According to RPBE, an Y adatom on Ni(111) has a distance to the nearest Ni atom (at its lowest site) of 2.52 Å, a height above the clean surface's outermost atom (at its lowest site) of 2.00 Å, a Bader charge (at its lowest site) of 1.33 e, a magnitude of its Hirshfeld spin moment (at its lowest site) of 0.18 μB and an energy in the hcp hollow less that in the fcc hollow of -0.055 eV.